DFT results

At the r2SCAN meta-GGA level, naldrettite (Pd2Sb) shows a dNN(Pd–Sb) of 2.63 angstrom.
At the HSE06 hybrid DFT level, the copper interstitial in hexagonal yttrium fluoride (P63/m) (remark: further charges may be stable) shows a (0/-1) acceptor level above the valence band of 8.69 eV and a (0/-1) acceptor level below the conduction band of 1.75 eV.